Computed values

formula, symmetry, theory, remark, energy of formation [eV per atom]
TaFeGa5, "P4/mmm, #123", revTPSS, doubtful: it includes the strain energy of another functional's geometry, -0.2
HfTa3Nb4, "I4/mmm, #139", DFT-r2SCAN, -, 0.0
Ti3NbFe2, "P4/mmm, #123", r2SCAN+rVV10, -, -0.1
MoReS4, "P-3m1, #164", DFT (LDA), doubtful: it includes the strain energy of another functional's geometry, -0.8
Ti4NbCu3, "P4/mmm, #123", DFT (LDA), doubtful: it includes the strain energy of another functional's geometry, 0.0
Ta2W7, "P-3m1, #164", DFT-r2SCAN, -, -0.1
YRh3Si2, "P6/mmm, #191", DFT-HSE06, -, -1.3
BaCdBiF, "P4/nmm, #129", DFT-HSE06, doubtful: it includes the strain energy of another functional's geometry, -1.9
Ti5MoRu4, "P4/mmm, #123", DFT-HSE06, -, -0.8
CaPtSb2, "P4/nmm, #129", DFT-r2SCAN, -, -0.7
C28H26Si2, "P-1, #2", DFT (LDA), doubtful: it includes the strain energy of another functional's geometry, 0.0
AuPSe2, Pm, PBEsol+D3(BJ), doubtful: it includes the strain energy of another functional's geometry, 0.1
HfGeN2O, "I4mm, #107", DFT-r2SCAN, -, -1.4
Sr2Pd3CuBi4, "P-4m2, #115", optB86b-vdW, doubtful: it includes the strain energy of another functional's geometry, -0.5
Ta5Mn4Co, "P4/mmm, #123", MACE-MPA-0 (machine-learned potential), -, -0.3
CuHg2AlSe4, "Cm, #8", DFT-r2SCAN, -, -0.4